Tl2Ca2US6 (No. 12)
functional: r2SCAN+rVV10
calculated min. direct gap: 1.16 eV
calculated energy gap including spin-orbit interaction: 0.99 eV

BiScO3 (Pcca)
functional: HSE06
calculated min. direct gap: 3.43 eV
calculated energy gap including spin-orbit interaction: 3.22 eV
calculated E<sub>g</sub>^dir (with SOC): 3.22 eV

C<sub>6</sub>H<sub>18</sub>Mn<sub>2</sub>O<sub>16</sub> (P-1)
functional: HSE06
calculated min. direct gap: 5.00 eV

C6H12O14P2Zn (P-1)
functional: r2SCAN+rVV10
calculated min. direct gap: 3.73 eV